Formula & System & Functional & Remark & Result \\
\hline
amorphous Ga-Zn oxide (Ga:Zn = 1:1) & O atom (bonded to 2 Ga and 1 Zn; 3.23 Å from the defect) at interstitial H (charge +1; as a hydroxyl; nearest metals Ga at 2.4 Å, Zn at 2.6 Å, Ga at 2.7 Å, Zn at 2.9 Å and Ga at 3.1 Å) & HSE06 on r2SCAN geometries & such values missed their lab check; a learned potential made the glass & ¹⁷O quadrupolar coupling constant C_Q 4.95 MHz \\
a-InGaZnO (In:Ga:Zn = 1:2:1) & O atom (bonded to 1 In and 2 Ga; to 1 In and 3 Ga without the defect; 3.30 Å from the defect) at interstitial H (charge -1; as a hydroxyl; nearest metals In at 2.7 Å, In at 2.9 Å, Ga at 3.1 Å, Ga at 3.2 Å and In at 3.2 Å) & HSE06 on r2SCAN geometries & such values missed their lab check; a learned potential made the glass; metals trap two of the electrons, and in HSE06 such forms are almost never as stable as charge +1; includes a lasting rearrangement of the glass & ¹⁷O quadrupolar coupling constant C_Q 5.06 MHz \\
a-InGaZnO (In:Ga:Zn = 2:1:2) & O atom (bonded to 2 In and 1 Ga; 3.07 Å from the defect) at an O vacancy with one H 3.5 Å away (charge -1; as H on metal; the missing O was bonded to 2 In and 1 Zn; the metals nearest to the vacant site are In at 1.6 Å, Zn at 1.7 Å, Zn at 1.8 Å, In at 3.6 Å and Zn at 4.0 Å) & r2SCAN & such values missed their lab check; a learned potential made the glass; metals trap two of the electrons, and in HSE06 such forms are almost never as stable as charge +1 & ¹⁷O quadrupolar coupling constant C_Q 3.62 MHz; quadrupole asymmetry parameter η 0.85 \\
amorphous In-Ga-Zn oxide (In:Ga:Zn = 3:2:1) & O atom (neighbours Ga at 1.81 Å (which has 4 O), Ga at 1.86 Å (5 O), In at 2.35 Å (6 O); 2.6 Å from the defect) at interstitial H (charge -1; as H on metal; nearest metals In at 1.8 Å, In at 1.9 Å, In at 2.7 Å, In at 3.0 Å and Zn at 3.2 Å) & HSE06 on r2SCAN geometries & such values missed their lab check; a learned potential made the glass; usually not the lowest form at this charge & ¹⁷O quadrupolar coupling constant C_Q -4.64 MHz; quadrupole asymmetry parameter η 0.60 \\
a-InGaO (In:Ga = 1:2) & O atom (bonded to 1 In and 2 Ga; 2.56 Å from the defect) at interstitial H (charge -1; as a hydroxyl; nearest metals Ga at 2.4 Å, Ga at 2.4 Å, Ga at 2.5 Å, In at 2.6 Å and Ga at 3.1 Å) & r2SCAN & such values missed their lab check; a learned potential made the glass; metals trap two of the electrons, and in HSE06 such forms are almost never as stable as charge +1; includes a lasting rearrangement of the glass & ¹⁷O quadrupolar coupling constant C_Q 5.91 MHz; quadrupole asymmetry parameter η 0.39 \\
a-InZnO (In:Zn = 1:1) & O atom (of a hydroxyl; neighbours In at 2.12 Å (which has 6 O), In at 2.18 Å (6 O); H at 1.007 Å; 1.01 Å from the defect) at interstitial H (charge -1; as a hydroxyl; nearest metals In at 2.5 Å, In at 2.7 Å, In at 2.8 Å, In at 2.8 Å and In at 3.1 Å) & HSE06 on r2SCAN geometries & such values missed their lab check; a learned potential made the glass; it may ionize in a larger cell; metals trap two of the electrons, and in HSE06 such forms are almost never as stable as charge +1 & ¹⁷O quadrupolar coupling constant C_Q 5.39 MHz; quadrupole asymmetry parameter η 0.39 \\
non-crystalline Ga$_{2}$O$_{3}$ & O atom (bonded to 4 Ga at 1.91 to 2.28 Å), melt-quench model no. 6, without defects & r2SCAN with semicore states & such values missed their lab check; a learned potential made the glass & ¹⁷O quadrupolar coupling constant C_Q 3.89 MHz \\
a-InGaZnO (In:Ga:Zn = 5:1:6) & O atom (bonded to 2 In and 2 Zn; 2.38 Å from the defect) at interstitial H (charge -1; as H on metal; nearest metals Zn at 1.6 Å, Zn at 1.9 Å, In at 2.0 Å, Zn at 2.2 Å and In at 3.4 Å) & LAK on r2SCAN geometries & such values missed their lab check; a learned potential made the glass; usually not the lowest form at this charge & ¹⁷O quadrupolar coupling constant C_Q -2.63 MHz \\
a-InGaO (In:Ga = 2:1) & O atom (bonded to 1 In and 2 Ga at 1.80 to 2.13 Å), melt-quench model no. 6, without defects & LAK on r2SCAN geometries & such values missed their lab check; a learned potential made the glass & ¹⁷O quadrupolar coupling constant C_Q 5.60 MHz \\
a-InGaO (In:Ga = 1:1) & O atom (bonded to 3 Ga; 3.86 Å from the defect) at an O vacancy (charge 0; the missing O was bonded to 2 In and 2 Ga; nearest metals In at 2.0 Å, Ga at 2.0 Å, Ga at 2.4 Å, In at 2.9 Å and In at 3.4 Å) & LAK on r2SCAN geometries & such values missed their lab check; a learned potential made the glass & ¹⁷O quadrupolar coupling constant C_Q 4.64 MHz \\
amorphous In-Ga-Zn oxide (In:Ga:Zn = 2:3:1) & O atom (bonded to 2 In, 1 Ga and 1 Zn; 3.10 Å from the defect) at an O vacancy holding one H (charge +1; as H on metal; the missing O was bonded to 2 In and 2 Ga; nearest metals Ga at 1.9 Å, In at 2.3 Å, Ga at 2.5 Å, In at 2.8 Å and Ga at 3.6 Å) & LAK on r2SCAN geometries & such values missed their lab check; a learned potential made the glass & ¹⁷O quadrupolar coupling constant C_Q -2.16 MHz \\
a-InGaZnO (In:Ga:Zn = 1:3:6) & O atom (bonded to 2 In and 2 Zn at 1.90 to 2.33 Å), melt-quench model no. 8, without defects & LAK on r2SCAN geometries & such values missed their lab check; a learned potential made the glass & ¹⁷O quadrupolar coupling constant C_Q -2.76 MHz \\